ωB97M-V/SMD//B3LYP-D4 predicts that the third transition state in the aqueous cleavage of the Sn-O bond of Sn(OH)2F-OSn(OH)3 (a cluster model of SnO2) by HF with H3O⁺ (3 further explicit waters, etchant at 1 mol/L, its parts already together, a path on which the metal first binds the new group; at this point: Sn-O breaks) has a Wiberg bond order (WBO) of the tin–oxygen bond to the leaving group of 0.06, an IAO charge on the central Sn atom of 2.06 e and an IAO charge on the leaving O of -0.71 e.